First-principles data

Calculations on trigonal Cd3S2Se (P3m1) (+1.5% biaxial strain in the (0001) plane, other dimensions held) with r2SCAN+rVV10 yield a theoretical smallest direct gap of 1.028 eV.
Calculations on WSSe (P-3m1) (-2.4% uniaxial strain along [1-100]) with PBE+D3(BJ) yield a volume of 18.3 Å³/atom.
With PBEsol, we obtain for trigonal LiAg2H6 (P321) a density of states within about 0.2 eV of the Fermi level of 0.112 states/eV per atom.
Calculations on orthorhombic Ga3As2Sb (Imm2) with PBEsol yield a volume of 24.8 Å³/atom.
With SCAN, we obtain for orthorhombic LaZrNO2 (I212121) a mean electron effective mass of 0.67 m_e.
With MACE-MPA-0 (machine-learned potential), we obtain for orthorhombic Ta3Nb3Sn2 (Pmm2) a shear modulus (Hill average) of 64.85 GPa and a Young's modulus (Hill average) of 171.2 GPa.
With PBE, we obtain for NiAl2 (Immm) a lattice constant a of 3.159 Å, a lattice constant b of 3.210 Å, a lattice constant c of 7.997 Å, a density of 4.614 g/cm³ and a mean distance to the nearest neighbour of 2.550 Å.
Calculations on In4GaAsSb4 (R-3m) with PET-OMat-S (machine-learned potential) yield a shear modulus (Hill average) of 14.28 GPa, a Young's modulus (Hill average) of 39.00 GPa, an elastic constant C11 of 68.26 GPa, an elastic constant C12 of 29.85 GPa, an elastic constant C13 of 43.64 GPa and an elastic constant C33 of 66.67 GPa.